First-principles data

Task: estimate the PBEsol result for Ba3In3Ge2SbO14 [P321].
Answer: CBM effective mass 0.35 m_e